Computed values

Calculations on titanium monoaluminide (#187) with SCAN yield a formation energy of -0.30 eV per atom. Experiment gives TiAl (L10 (γ), P4/mmm) a formation enthalpy of -75.3 kJ/mol, or -0.39 eV/atom (298 K).
Calculations on galena (PbS) (Fm-3m) with r2SCAN yield a melting temperature Tm of 1313 K. In experiments on it, the melting point is 1400 K (congruent).
With CHGNet 0.3.0 (machine-learned potential), we obtain for VNbO4 (#113) a lowest optical-branch frequency at the BZ center (negative for an imaginary mode) of -29.23 cm⁻¹.
With r2SCAN, we obtain for Pb2HfZrO6 (P4/mmm) a computed band gap Eg of 2.88 eV.
With MACE-MPA-0 (machine-learned potential), we obtain for ordered PbZr0.5Ti0.5O3 (#99) a mean atomic volume of 14.3 Å³/atom.
With PET-OMAD-S (machine-learned potential), we obtain for ScInAlN3 (#8) (remark: without LO-TO splitting) a highest-frequency Γ mode without LO–TO splitting of 727 cm⁻¹.
Calculations on Nb3VB4 (#6) with PET-OMat-S (machine-learned potential) yield a G_Hill of 191.9 GPa, a Young's modulus (Voigt–Reuss–Hill average) of 462.3 GPa, a νH of 0.204, a longitudinal sound velocity vl (polycrystalline) of 8.578 km s⁻¹, a polycrystalline shear wave velocity of 5.230 km s⁻¹ and an elastic-constant Debye temperature TD of 772.6 K.
With PBE, we obtain for a free-standing 2D crystal of LaNbSe6 (remark: doubtful) a work function Φ of 5.74 eV.
With HSE06, we obtain for Sn4Ge9Si3 (Cm) a computed smallest direct gap of 0.199 eV.
Calculations on NbWC (#156) ([11-20] axis strained uniaxially by +0.5%) with PET-OMAD-S (machine-learned potential) yield a mean atomic volume of 13.0 Å³/atom.
With PBE, we obtain for ordered ZnCl1.5Br0.5 (#187) (remark: doubtful) a mean clamped-ion dielectric constant of 4.009.
Calculations on WS2 (P63/mmc) (+0.8% biaxial strain in the (0001) plane) with GFN1-xTB (tight binding) yield an E_strain of 1.596 meV atom⁻¹ and an average in-plane normal stress (+ tensile, − compressive) of 1.843 GPa.
Calculations on simple cubic elemental silicon (pressurized to 2.5 GPa) with LDA yield an electronic density of states near the Fermi level (within about 0.2 eV) of 0.418 states/eV per atom and an average vF of 13.19 10⁵ m/s.
With SevenNet-0+D3(BJ) (machine-learned potential), we obtain for ordered In0.75Ga0.25Te0.5Se0.5 (#156) ([1-100] axis strained uniaxially by -0.5%) a mean atomic volume of 31.1 Å³/atom.
With r2SCAN, we obtain for ordered Si0.75Ge0.25O2 (#47) ([100] axis strained uniaxially by +1.5%) a mean atomic volume of 8.2 Å³/atom.
Calculations on ordered ZnS0.5Te0.5 (#115) with LDA yield a computed band gap Eg of 0.69 eV. In the lab, ZnS0.5Te0.5 (alloy) shows a band gap of 2.36 eV.
With PET-OMAD-S (machine-learned potential), we obtain for CsPbClI2 (Pmmm) (at 4 GPa) a mean atomic volume of 35.5 Å³/atom.
With PBE+U, we obtain for K4CoGe2O7 (#2) a net magnetization of 0.21 μ_B/atom.
With SCAN, we obtain for BiI (Fm-3m) an electronic density of states near the Fermi level (within about 0.2 eV) of 0.802 states/eV per atom and an average vF of 11.12 10⁵ m/s.
Calculations on LiPdGa2 (Fm-3m) with PBEsol yield an electronic density of states near the Fermi level (within about 0.2 eV) of 0.222 states/eV per atom, an average vF of 10.74 10⁵ m/s, a Drude plasma energy ħω_p averaged over directions of 7.145 eV and a ρ0λ averaged over transport directions of 11.16 10⁻¹⁶ Ω m².
With PET-OMat-S (machine-learned potential), we obtain for CrMn2GaN (#123) a mean atomic volume of 11.0 Å³/atom.
With PBE, we obtain for KTiS2 (#166) (biaxially strained by -1.5% in the (11-20) plane) an electronic density of states near the Fermi level (within about 0.2 eV) of 0.451 states/eV per atom, an average vF of 2.015 10⁵ m/s, a spin polarization near the Fermi level of 55.65 %, a largest local magnetic moment (spin contribution) of 0.750 μ_B, an E_strain of 4.029 meV atom⁻¹ and an average in-plane normal stress (+ tensile, − compressive) of -1.908 GPa.
With PBEsol, we obtain for HfZr2Ta3N6 (#25) (biaxially strained by -0.5% in the (010) plane) an electronic density of states near the Fermi level (within about 0.4 eV) of 0.359 states/eV per atom.
With PBEsol, we obtain for W2MoSi6 (#21) (biaxially strained by +0.5% in the (001) plane) a lowest optical-branch frequency at the BZ center (negative for an imaginary mode) of 155.7 cm⁻¹.
With MACE-MPA-0+D3(BJ) (machine-learned potential), we obtain for ordered ZnS0.25Se0.75 (#8) (Cm ordering, 46% unlike pairs) a mean atomic volume of 22.0 Å³/atom.
With r2SCAN, we obtain for scheelite-type silver pertechnetate (+3% [001] uniaxial strain, lateral dimensions fixed) a computed smallest direct gap of 2.007 eV.
Calculations on AlCu (R-3m) (+1.5% uniaxial strain along [0001], other dimensions held) with PET-OMAD-S (machine-learned potential) yield an E_strain of 2.779 meV atom⁻¹ and an axial stress under uniaxial loading (tensile positive) of 4.140 GPa.
With rev-vdW-DF2, we obtain for NiCu (#65) (remark: doubtful: it includes the strain energy of another functional's geometry) a formation energy of 0.06 eV per atom.
With PBE, we obtain for AgBr (F-43m) (+1.5% biaxial strain in the (001) plane) a density of 4.949 g/cc, a mean nearest-neighbor separation of 2.736 Å, a shortest Br nearest-neighbour distance of 2.736 Å, a distance from Br to its farthest first-shell neighbor of 2.736 Å and an εzz (z normal to the (001) plane) of -2.601 %. As measured, unstrained AgBr (Fm-3m) has a density of 6.47 g/cm³ (single crystal, 293 K).
Calculations on K2AgGaCl6 (#225) with PBE yield a computed smallest direct gap of 0.737 eV.
With PBEsol, we obtain for Li2AsCl (#187) (pressurized to 4 GPa) a mean atomic volume of 16.4 Å³/atom.
Calculations on Ge5HfN8 (#6) with PET-MAD-S 1.6 (machine-learned potential) (remark: without LO-TO splitting) yield a highest-frequency Γ mode without LO–TO splitting of 956 cm⁻¹.